Simulation summary

Calculations on the (100) surface of PbClI in P4/nmm (9.5 Å film) with mBEEF yield a calculated band gap of 3.03 eV.
With HISS, we obtain for the (11-20) surface of MgCd4Te5 in R3m (6.9 Å film) a calculated band gap of 2.72 eV.
Calculations on a (11-20)-oriented surface of CuAgF6 in R-3 (7.9-Å-thick slab) with DFT-HSE06 (remark: doubtful: it includes the strain energy of another functional's geometry) yield a surface energy γ of 0.56 J/m^2.
Calculations on Al2PdCaSi in Fmm2 with DFT (LDA) yield an electronic density of states near the Fermi level (within about 0.4 eV) of 0.283 states/eV per atom.
Calculations on a two-dimensional crystal of As2Se3 in P-3m1 (layer count 3) with PBEsol+D3(BJ) yield a calculated lowest direct bandgap of 0.685 eV. Experiment gives bulk As2Se3 (phase not stated) a smallest direct gap of 2.0 eV (single crystal, 300 K, optical absorption).
With DFT (LDA), we obtain for Y6Bi5Te in C2/m (remark: doubtful: it includes the strain energy of another functional's geometry) a formation energy per atom of -1.09 eV/atom.
With r²SCAN+D3(BJ)-ATM, we obtain for a neutral Ca_{Ru} center in Zn3RuCa2 in R-3m (24-atom supercell, elemental reference states) an E_f of 2.01 eV.
With DFT-r2SCAN, we obtain for Y substituting for Sr in SrAg2Si2 in I4/mmm (1 in 5) a lattice constant a of 4.332 Å, a c of 10.55 Å, a ⟨d⟩ from the doped site to its 16 NNs of 3.315 Å and a relative change in volume per atom of -1.930 %.
With DFT-r2SCAN, we obtain for Al2SiTe in I-42d (remark: doubtful) a me* of 0.34 m0.
With PET-OMat-S (machine-learned potential), we obtain for V2Ru in P-3m1 a polycrystalline shear modulus in the Voigt-Reuss-Hill approximation of 95.02 GPa, a VRH Young's modulus of 249.5 GPa, an elastic constant C11 of 355.1 GPa, an elastic constant C12 of 177.4 GPa, an elastic constant C13 of 151.4 GPa and an elastic constant C33 of 331.6 GPa.
Calculations on InVSbF6 in P3 with r²SCAN+rVV10 yield a largest on-site spin moment of 2.355 Bohr magnetons.
With DFT-HSE06, we obtain for a Ga_{Zn} center (12-fold site) in C14 Zn2Ti (substituted fraction x = 1/24) an electronic density of states near the Fermi level (within about 0.4 eV) of 0.332 states/eV per atom, a spin polarisation near the Fermi level of -6.38 % and a largest on-site spin moment of 1.297 Bohr magnetons.
With DFT-r2SCAN, we obtain for the (010) surface of Ba5SnS6 in C2/m (6.6 Å film) a surface energy γ of 0.76 J/m^2.
Calculations on a Si_{Ge} center in α-ThSi2-type LaGe2 in I4_1/amd (substituted fraction x = 1/20) with DFT-PBEsol yield an electronic density of states near the Fermi level (within about 0.4 eV) of 0.460 states/eV per atom.
With DFT-PBEsol, we obtain for AlZnHf4N2 in P-6m2 an electronic density of states near the Fermi level (within about 0.2 eV) of 0.301 states/eV per atom, a polycrystalline shear modulus in the Voigt-Reuss-Hill approximation of 106.0 GPa, a VRH Young's modulus of 260.6 GPa, an elastic constant C11 of 305.7 GPa, an elastic constant C12 of 82.83 GPa and an elastic constant C13 of 102.6 GPa.
Calculations on a (101)-oriented surface of Rb2TeCl2Br4 in I4/m (12.2-Å-thick slab) with DFT-HSE06 (remark: doubtful: the cells may differ in a second way, such as a distortion that only some of them made, so their differences needn't come from the stated change) yield a surface energy γ of 0.03 J/m^2.
With DFT-PBEsol, we obtain for a (001)-oriented surface of roterbärite (BiPdCuSe3) (20.0-Å-thick slab) an EA of 4.72 eV.
With DFT-HSE06, we obtain for the (101) surface of TaCo4Al5 in P4/mmm (11.1 Å film) (remark: doubtful: it includes the strain energy of another functional's geometry) a surface energy γ of 3.03 J/m^2.
With DD-PBE0, we obtain for Tl2AgNaF6 in R3 a calculated widest gap in the density of states around EF of 5.426 eV and a calculated HOMO-LUMO energy gap ΔEHL of 5.426 eV.
With DFT-PBEsol, we obtain for a W_{Pb} center in beta-PbO2 (substituted fraction x = 1/8) a substitutional energy of -5.37 eV.
Calculations on a (100)-oriented surface of Cu5Ni in C2/m (3.8-Å-thick slab) with DFT-PBEsol yield an electronic density of states near the Fermi level (within about 0.2 eV) of 0.494 states/eV per atom.
With r²SCAN+D4, we obtain for a two-dimensional crystal of SbS2 an IP of 4.99 eV.
With DFT-r2SCAN, we obtain for a La_{Y} center in Ga2ZnY in P4/mmm (substituted fraction x = 1/8) a ⟨d⟩ from the doped site to its 12 NNs of 3.068 Å and a relative change in volume per atom of 2.401 %.
With DFT-HSE06, we obtain for the (10-10) surface of Sc4Ag2InAl in R-3m (7.0 Å film) a work function φ of 3.58 eV.
Calculations on WNb5C2N4 in P3m1 with OFR2 yield an electronic density of states near the Fermi level (within about 0.4 eV) of 0.296 states/eV per atom.
Calculations on a N_{O} center (site 1 of 2) in Nb2SrKO6 in Cmmm (substituted fraction x = 1/18) with BEEF-vdW (remark: doubtful: it includes the strain energy of another functional's geometry) yield a substitutional energy of 3.14 eV.
Calculations on a (100) thin film of Pt7Mg3 (~14 Å thick ({110} of the parent cubic lattice), outermost Mg replaced by Cd) with DFT-HSE06 yield an electronic density of states near the Fermi level (within about 0.2 eV) of 0.422 states/eV per atom.
With DFT-r2SCAN, we obtain for Ti3Cu8 in C2/m an electronic density of states near the Fermi level (within about 0.4 eV) of 0.599 states/eV per atom, a spin polarisation near the Fermi level of 5.94 % and a largest on-site spin moment of 0.454 Bohr magnetons.
Calculations on a (100)-oriented surface of Al5NbTi2 in I4/mmm (5.9-Å-thick slab) with DFT-HSE06 yield a work function φ of 4.43 eV.
With DFT-HSE06, we obtain for a Ge_{Li} center in rhombohedral NbLiO3 in R3c (substituted fraction x = 1/8) (remark: doubtful: it includes the strain energy of another functional's geometry) a substitutional energy of 5.32 eV.
Calculations on the (110) surface of ZnBr2 in I-42d (6.1 Å film) with DFT-HSE06 yield an IP of 7.99 eV.
With DFT-HSE06, we obtain for a (110)-oriented surface of Mg2SeTe in P4/mmm (8.6-Å-thick slab) an EA of 3.83 eV.